Computed values

Compound & Space group & Method & Formation energy referenced to the F$\bar{4}$3m phases of BAs and BSb [meV atom⁻¹] \\
\hline
B$_2$SbAs & P$\bar{4}$m2 & PET-MAD-S 1.6 (machine-learned potential) & 54.81 \\